| crystal | symmetry | functional | lowest q = 0 optical phonon frequency ν<sub>opt</sub> (minus sign if imaginary) [cm⁻¹] |
|---|---|---|---|
| HYO2 | Pmn21 | WC | 111.9 |